Simulation summary

- beta-Ge3N4 in P63/m, (0001) surface, 7.8 Å film: GGA-PBEsol E_vac − E_CBM 5.27 eV
- NiPdFe in #44, (010) face, 3.5 Å film: BLYP density of states within about 0.2 eV of the Fermi energy 1.241 states/eV per atom, degree of spin polarisation around E_F -76.32 %, maximum site-projected spin moment 3.134 Bohr magnetons
- ordered Ge0.375Si0.625 in #156, neutral Si-site vacancy (V_{Si}) (site 5 of 5), 32-atom cell: GGA-PBEsol average outward displacement of the defect's nearest neighbors -0.576 angstrom, maximum host-atom displacement 2.010 angstrom
- ordered Ga0.5Al0.5As0.5Sb0.5 in #25, Sn atom occupying a Sb lattice site (Sn_{Sb}), under -3% of biaxial strain in the (001) plane ({001} on the underlying tetragonal axes), 1 in 8: GGA-PBE (remark: doubtful) total magnetic moment per cell 0.364 Bohr magnetons, maximum site-projected spin moment 0.048 Bohr magnetons
- InNi2YLu in #38, (010) face, 7.7 Å film: GGA-PBEsol mean NN distance 2.561 angstrom, film thickness (nucleus to nucleus) 5.887 angstrom, minimum distance between any two atoms 2.392 angstrom
- Rh3LiNa2O6 in #12, neutral native Li interstitial (Li_{i}), 36-atom cell, from the pure elements: GGA-PBE E_f 0.86 eV
- CuAgS in #63, (100) face, 7.8 Å film: LDA E_vac − E_CBM 4.36 eV
- TaYBa2O6 in #225, (110) face, 8.9 Å film: PBE0@PBE VBM depth below vacuum 6.86 eV
- rutile VO2, (100) face, 6.8 Å film: PET-OMat-S (machine-learned potential) surface energy γ 1.04 J m⁻²
- B1 BaSe, (110) face, 18.9 Å film: GGA-PBE surface energy γ 0.59 J m⁻²
- TaWS4 in P-6m2, As substituting for S (next to 3 Ta), 1 in 16: PBE+D3(BJ) substitution energy 2.40 eV
- HfGeO4 in I41/a, neutral Ge-on-Hf antisite, 24-atom cell, from the pure elements: PET-OMat-S (machine-learned potential) E_f 8.07 eV
- Al4Ni3Pt in #123: GGA-PBEsol density of states within about 0.4 eV of the Fermi energy 0.426 states/eV per atom
- ordered LuAl0.5Ga0.5O3 in #8: MACE-MPA-0 (machine-learned potential) V/N 11.8 A^3/atom
- ordered Ge0.5Si0.5O2 in #65, (010) face, 6.1 Å film: MS2 E_vac − E_CBM 5.38 eV
- Nb2TaC3 in #71, (001) face, 19.0 Å film: GGA-PBE mean NN distance 2.200 angstrom, film thickness (nucleus to nucleus) 17.41 angstrom, minimum distance between any two atoms 2.094 angstrom